Cd4O(OH)3Cl3 [C2/m] / HSE / calculated least direct gap 1.91 eV / calculated band gap with spin-orbit coupling 1.90 eV
Co6Pd3C [Fmmm] / r²SCAN (remark: the magnetic order is undecided) / net moment 0.00 μB per atom
Ni2FeInMo2O8 [Pmma] / r2SCAN+U / net moment 0.07 μB per atom
strontium dioxide [P4_332] / r²SCAN / calculated least direct gap 2.61 eV
Mn2Ni3Ga [C2/m] / r²SCAN / bulk modulus 161 GPa
GeS2 [P42/nmc] / r²SCAN / shear modulus 15 GPa / Young's modulus 39 GPa [lab value: GeS2 (amorphous): shear modulus = 6.06 GPa (glass, listed for glass transition range), Young's modulus = 20 GPa]
Nb3MnP4 [P-6m2] / r2SCAN+rVV10 / volume 15.4 Å³ per atom
RbK5Si6B18 [P3m1] / r²SCAN / net moment 0.00 μB per atom